formula & space group & case & functional & remark & result \\
\hline
Mg3Zn2Se2Te3 & Imm2 & - & AM05 & doubtful: it includes the strain energy of another functional's geometry & ΔH$_{f}$ -0.69 eV per atom \\
tetragonal Ba$_{2}$SeH$_{2}$ & I4/mmm & +0.8% strain applied along the [100] axis & WC & doubtful & hole effective mass m$_{h}$* harmonically averaged over directions 2.201 mₑ \\
tetragonal NbRbCs$_{2}$OF$_{5}$ & I4mm & under biaxial strain of -1% in the (100) plane & TM & - & DOS within ~0.2 eV of E$_{F}$ 0.548 states/eV per atom \\
orthorhombic Pb$_{4}$SSe$_{2}$Te & F222 & - & MN12-SX & - & median ħω of optical transitions 3.214 eV \\
monoclinic InK$_{4}$BrCl$_{4}$ & Cm & - & GLLB-SC & - & calculated direct band gap 5.245 eV \\
tetragonal nickel niobate (NiNb$_{2}$O$_{6}$) & P$\bar{4}$2$_{1}$m & - & PBEsol+DMFT & - & largest long-lived d-shell local moment in the paramagnetic state 1.856 Bohr magnetons; largest instantaneous d-shell magnetic moment 1.902 Bohr magnetons \\
orthorhombic B$_{2}$NP & Pmn2$_{1}$ & - & SOGGA11 & - & ΔH$_{f}$ -0.31 eV per atom \\
tetragonal europium cobalt arsenide EuCo$_{4}$As$_{3}$ & P4/mmm & - & PBEsol & - & ΔH$_{f}$ -0.52 eV per atom \\
tetragonal intermetallic ScPt$_{2}$Ag & P4/mmm & - & PET-MAD-S 1.6 (machine-learned potential) & - & atomic volume 16.4 Å^3/atom \\
GdPdSn2 & P4/nmm & - & LDA (VWN) & - & net magnetic moment μ 1.77 μB/atom \\
hexagonal tungsten titanium sulfide W$_{2}$TiS$_{6}$ & P$\bar{6}$m2 & - & rVV10 & - & ΔH$_{f}$ -1.01 eV per atom \\
trigonal hafnium titanium bismuth arsenide Hf$_{3}$TiBi$_{2}$As$_{2}$ & P$\bar{3}$m1 & 50% unlike-species pairs, P$\bar{3}$m1 ordering & HSE06 & doubtful: it includes the strain energy of another functional's geometry & ΔH$_{f}$ -0.74 eV per atom \\